With LAK on r²SCAN geometries, we obtain for an In atom (bonded to 6 O; 3.53 Å from the defect) at interstitial H (charge -1; as a hydroxyl; nearest metals In at 2.6 Å, In at 3.0 Å, In at 3.0 Å, In at 3.3 Å and In at 3.3 Å) in amorphous In-Zn oxide (In:Zn = 5:1) (remark: such values missed their lab check, which had only other elements; a learned potential made the glass; the structure isn't a minimum in HSE06; it may ionize in a larger cell; metals trap two of the electrons, and in HSE06 such forms are almost never as stable as charge +1; includes a lasting rearrangement of the glass) a ¹¹⁵In C_Q of -174 MHz.

With LAK on r²SCAN geometries, we obtain for an In atom (bonded to 6 O; to 5 O without the defect; 2.48 Å from the defect) at interstitial H (charge -1; as a hydroxyl; nearest metals Ga at 2.4 Å, In at 2.5 Å, In at 2.6 Å, Ga at 2.9 Å and In at 3.1 Å) in amorphous oxide with a metal composition of In:Ga:Zn = 3:1:1 (remark: such values missed their lab check, which had only other elements; a learned potential made the glass; it may ionize in a larger cell; metals trap two of the electrons, and in HSE06 such forms are almost never as stable as charge +1; includes a lasting rearrangement of the glass) a ¹¹⁵In C_Q of -99 MHz.